DFT results

tetragonal O2Ru (I4_1/amd, No. 141); LAK; mean density of states in a window of roughly ±0.2 eV centred on EF: 0.548 states/eV per atom
Hf3ZrSe8 (C2/m), +1% biaxial strain in the (100) plane; PBE+D3(BJ) (remark: doubtful: the gap is so narrow that the bands may be inverted); hole conductivity effective mass (directional harmonic mean): 0.389 m0
hexagonal GePd4Si (P-6m2, No. 187), at 6 GPa; DFT-PBE; atomic volume: 14.4 Å^3/atom
orthorhombic F7MnNa2Tl (Ima2, No. 46); DFT (r2SCAN); maximum local spin moment: 4.520 μ_B
Ga2AlNAs2 (P3m1), -1.5% biaxial strain in the (0001) plane; DFT-PBE; out-of-plane strain normal to (0001): 0.768 %
MgB2ZrO6 (R-3); DFT-PBEsol; hole conductivity effective mass (directional harmonic mean): 2.181 m0
tetragonal CuN2RbSc (P-4m2, No. 115); PW91; net spin moment: 0.00 μB/atom
orthorhombic Ca3P4 (Fdd2, No. 43); DFT-PBE; polycrystalline shear wave velocity: 3.478 km/s; Debye characteristic temperature from elastic data: 405.4 K
rhombohedral HgPbTe2 (R3m, No. 160), +1.2% biaxial strain in the (0001) plane; PBE+D3(BJ); calculated Eg^dir: 0.704 eV
monoclinic Ge7Mo4Si (Pm, No. 6); PET-OMAD-S (machine-learned potential); atomic volume: 15.3 Å^3/atom
trigonal C2GaNb (P3m1, No. 156); PET-OMAD-S (machine-learned potential); wavenumber of the lowest-lying optical phonon at the Brillouin zone centre (negative if imaginary): 46.87 cm^-1
trigonal InO4P (P3_121, No. 152), +4.5% shear strain between [1-100] and [11-20]; DFT (r2SCAN); ΔE vs. the undeformed cell: 0.670 meV per atom; stress in shear: 0.324 GPa
α-BiFeO3, +1% biaxial strain in the (0001) plane; DFT-PBE; out-of-plane strain normal to (0001): -0.678 %
monoclinic CoRuSn2 (P2_1, No. 4), +0.5% biaxial strain in the (010) plane; DFT-PBE; net spin moment: 0.26 μB/atom
c-BP; WC; formation energy: -0.45 eV per atom; vs experiment: formation enthalpy -29 kcal/mol (cubic, 295 K, from violet phosphorus)
cubic O3SnSr (Pm-3m, No. 221), on the lattice of BaSnO3; DFT (LDA); avg. NN distance rNN: 2.215 Å; ⟨d⟩ from the Sr site to its 12 NNs: 2.893 Å
Cu2HgBr4 (I-42m); DFT-PBEsol; atomic volume: 26.6 Å^3/atom
trigonal P2SrZn2 (P-3m1, No. 164), +4.5% shear strain between [11-20] and [0001]; DFT-PBEsol (remark: doubtful); CBM effective mass: 0.32 m0
wurtzite ZnO (P63mc), at 2 GPa; DFT-PBEsol; wavenumber of the lowest-lying optical phonon at the Brillouin zone centre (negative if imaginary): 92.46 cm^-1
TiSe (P63/mmc), -1.2% biaxial strain in the (0001) plane; SevenNet-l3i5 (machine-learned potential); ΔE vs. the undeformed cell: 2.876 meV per atom; average in-plane normal stress (+ tensile, − compressive): -2.361 GPa
hexagonal MoPZr (P-62m, No. 189), +1.6% biaxial strain in the (0001) plane; CHGNet 0.3.0 (machine-learned potential); ΔE vs. the undeformed cell: 4.667 meV per atom; average in-plane normal stress (+ tensile, − compressive): 2.781 GPa
tetragonal SZr (P4/nmm, No. 129), -2.25% biaxial strain in the (001) plane; rev-vdW-DF2; mean density of states in a window of roughly ±0.2 eV centred on EF: 0.647 states/eV per atom; average in-plane normal stress (+ tensile, − compressive): -4.296 GPa
B2 AlRh; DFT-PBEsol; atomic volume: 13.3 Å^3/atom
orthorhombic C4Ta3Ti (Cmmm, No. 65); WC (remark: doubtful: it includes the strain energy of another functional's geometry); formation energy: -0.79 eV per atom